Calculated properties

ωB97X-D3(BJ) run on transition state of the gas-phase protolysis NbH3Cp2 + HI → NbH3CpI + CpH, singlet channel, step 2 out of 2 finished: scissile Nb–C bond distance = 2.42 Å, MBO(Nb–C) for the bond broken during the reaction = 1.38, scissile H–I bond distance = 2.42 Å, MBO(H–I) for the bond broken during the reaction = 0.17, Nb–I separation for the bond created by the reaction = 3.65 Å, Mayer bond order of the Nb–I bond formed in the reaction = 0.33